Calculations on gaseous Mg(NH2)(NHtBu)⁻ (doublet, anion of: amido(tert-butylamido)magnesium) with ωB97X-D3(BJ) yield a Mg Hirshfeld charge of -0.02 e, a sum of Hirshfeld atomic charges in the amido ligand of -0.46 e, a Hirshfeld partial charge on the NHC(CH3)3 group of -0.52 e, an unpaired spin population on magnesium from Hirshfeld analysis of 0.87, a Hirshfeld spin density on the amido ligand of 0.06 and a Hirshfeld group spin population of the tBuNH fragment of 0.07.